With r²SCAN, we obtain for the (112) surface of CaAg2 (Imma) a work function φ of 3.49 eV.
With r²SCAN, we obtain for the (21-30) surface plane of Sc3SiN2 (P63/mmc) a work function φ of 2.39 eV.
Calculations on the (111) surface plane of Sc2IrGa (Fm-3m) with r²SCAN yield a work function φ of 3.76 eV.
Calculations on the (041) surface plane of YCrB4 (Pbam) with r²SCAN yield a work function φ of 4.06 eV.
Calculations on the (013) surface of Co2NiGe2 (Pmma) with r²SCAN yield a work function φ of 4.74 eV.
With r²SCAN, we obtain for the (111) surface plane of Sr2CaSn5 (Cmcm) a work function φ of 3.11 eV.
With r²SCAN, we obtain for the (121) surface of Ho3Fe4Ge4 (Immm) a work function φ of 3.95 eV.
With r2SCAN+rVV10, we obtain for the (11-20) surface plane of HgBi2 (P-3m1) a work function φ of 4.12 eV.
With r²SCAN, we obtain for the (01-15) surface plane of Ti3Co4Zn (R-3m) a work function φ of 3.79 eV.
Calculations on the (01-12) surface plane of Rh2Au (P-3m1) with r²SCAN yield a work function φ of 4.95 eV.
Calculations on the (021) surface of HoIrSi2 (Cmcm) with r²SCAN yield a work function φ of 3.40 eV.
Calculations on the (101) surface of HfTa5Nb6 (Immm) with r²SCAN yield a work function φ of 3.89 eV.
Calculations on the (011) surface plane of Zr3AlC (Cmcm) with r²SCAN yield a work function φ of 3.58 eV.
Calculations on the (001) surface plane of Mg2ZrCu (P4/nmm) with r²SCAN yield a work function φ of 3.89 eV.
Calculations on the (421) surface of Mn6FeRh (P4/mmm) with r²SCAN yield a work function φ of 4.06 eV.
Calculations on the (10-14) surface of Ba3Pt7B2 (R-3m) with r²SCAN yield a work function φ of 2.64 eV.
Calculations on the (100) surface plane of TbMn4Si2 (P42/mnm) with r²SCAN yield a work function φ of 3.51 eV.
Calculations on the (100) surface plane of CeO (cerium monoxide) (Fm-3m) with r²SCAN yield a work function φ of 2.53 eV.
Calculations on the (010) surface of GdTaB4 (Pbam) with r²SCAN yield a work function φ of 4.23 eV.
With r²SCAN, we obtain for the (101) surface of BaRhSn4 (Pmma) a work function φ of 3.37 eV.
Calculations on the (301) surface plane of FeCo8 (I4/mmm) with r²SCAN yield a work function φ of 5.07 eV.
With r²SCAN, we obtain for the (102) surface plane of BaPdGa6 (P4/mmm) a work function φ of 3.92 eV.
With r²SCAN, we obtain for the (101) surface plane of Ni5Pt4 (I4/mmm) a work function φ of 4.81 eV.
Calculations on the (105) surface plane of ThRu2Si2 (I4/mmm) with r2SCAN+rVV10 yield a work function φ of 3.71 eV.
With r²SCAN, we obtain for the (310) surface of Sc4ZrN5 (I4/m) a work function φ of 2.35 eV.
Calculations on the (021) surface plane of Hf2CuSi4 (Cmcm) with r²SCAN yield a work function φ of 4.64 eV.
With r²SCAN, we obtain for the (111) surface plane of Rh4ZnSi2 (P4/mmm) a work function φ of 4.60 eV.
With r²SCAN, we obtain for the (100) surface plane of Zr4MoN4 (I4/m) a work function φ of 2.96 eV.
With r²SCAN, we obtain for the (10-14) surface plane of Ag6Zn7 (R-3m) a work function φ of 4.26 eV.
With r²SCAN, we obtain for the (010) surface of HfMoSb4 (Cm) a work function φ of 4.46 eV.
Calculations on the (100) surface plane of Th5Rh2 (C2/c) with r²SCAN yield a work function φ of 2.66 eV.
Calculations on the (100) surface plane of Ta2NiSe7 (C2/m) (no spin) with r2SCAN+rVV10 yield a work function φ of 5.15 eV.